DFT results

Ba2IrO6 (Fm-3m, No. 225), (210) surface
functional: DFT-r2SCAN
surface energy σ: 0.45 J/m²

HfWN2 (P6_3/mmc, No. 194), (10-13) surface
functional: DFT-r2SCAN
surface energy σ: 1.43 J/m²

HgZr4N3 (R3m), (01-15) surface
functional: DFT-r2SCAN
surface energy σ: 1.80 J/m²

Mn4RuSiB2 (I4/mcm, No. 140), (110) surface
functional: DFT-r2SCAN
surface energy σ: 2.31 J/m²

AgBiS2 (R-3m), (0001) surface
functional: r²SCAN+rVV10
surface energy σ: 0.15 J/m²

Ca2MgSeS2 (P3m1, No. 156), (01-11) surface
functional: DFT-r2SCAN
surface energy σ: 0.69 J/m²

ThCu4Cd (F-43m, No. 216), (111) surface
functional: DFT-r2SCAN
surface energy σ: 1.54 J/m²

Li4Sc3Zr7Ir8Cu3Sn6Sb4 (Cm, No. 8), (201) surface
functional: DFT-r2SCAN
remark: may be polar
surface energy σ: 1.55 J/m²

ThGe (P6_3/mmc, No. 194), (21-30) surface
functional: DFT-r2SCAN
surface energy σ: 0.83 J/m²

Tl2Ca2O5 (Cmc2_1, No. 36), (130) surface
functional: DFT-r2SCAN
surface energy σ: 0.67 J/m²

TeSe4 (Cc, No. 9), (40-1) surface
functional: r²SCAN+rVV10
remark: may be polar
surface energy σ: 0.20 J/m²

MoTe (P6_3/m, No. 176), (11-20) surface
functional: DFT-r2SCAN
surface energy σ: 0.05 J/m²

Cs2Cd6S7 (P-42_1m, No. 113), (110) surface
functional: r²SCAN+rVV10
surface energy σ: 0.46 J/m²

YPt2B (P6_222, No. 180), (11-21) surface
functional: DFT-r2SCAN
surface energy σ: 1.75 J/m²

Pt8Al (Cmmm), (191) surface
functional: DFT-r2SCAN
surface energy σ: 1.68 J/m²

Ba4CaZnSe2O12 (R-3m, No. 166), (10-17) surface
functional: DFT-r2SCAN
surface energy σ: 0.78 J/m²